Q: What does r2SCAN give for Ag6UF12 (space group #148)?
A: The per-atom electron population of the occupied Ag(4d) states is 9.8, the DOS-weighted average of E − E_F over occupied Ag 4d states is -1.42 eV, the per-atom electron population of the occupied U(6d) states is 1.3, the DOS-weighted average of E − E_F over occupied U 6d states is -6.15 eV, the per-atom electron population of the occupied U(5f) states is 2.5 and the DOS-weighted average of E − E_F over occupied U 5f states is -3.26 eV.

Task: estimate the r2SCAN result for CePd2Ge (space group #62).
Answer: per-atom electron population of the occupied Ce(5d) states 2.0, DOS-weighted average of E − E_F over occupied Ce 5d states -2.80 eV, per-atom electron population of the occupied Ce(4f) states 1.2, DOS-weighted average of E − E_F over occupied Ce 4f states -0.32 eV, per-atom electron population of the occupied Pd(4d) states 9.2 and DOS-weighted average of E − E_F over occupied Pd 4d states -3.46 eV

Q: What does r2SCAN give for Ba2CoCuN (space group #123)?
A: The per-atom electron population of the occupied N(2p) states is 4.5 and the DOS-weighted average of E − E_F over occupied N 2p states is -3.90 eV.

Q: What does r2SCAN+rVV10 give for Ta4OTe9I4 (space group #15)?
A: The per-atom electron population of the occupied Ta(5d) states is 3.7, the centre of gravity of the occupied Ta 5d states with respect to the top of the valence band is -2.89 eV, the per-atom electron population of the occupied O(2p) states is 4.7, the centre of gravity of the occupied O 2p states with respect to the top of the valence band is -8.12 eV, the per-atom electron population of the occupied Te(5s) states is 1.9 and the centre of gravity of the occupied Te 5s states with respect to the top of the valence band is -11.47 eV.